DFT results

According to r2SCAN, P-4m2 InAlP2 doped with 1.4×10²¹ cm⁻³ Ge (12.5% of the In sites) (ordered alloy, periodic dopants in charge state q = 0, undoped lattice parameters from r2SCAN, w/o SOC) (remark: not checked against measurements) has a share of the conduction band edge on Ge of 9.1 % and a spin splitting of the conduction band edge (minority minus majority) of 0.036 eV.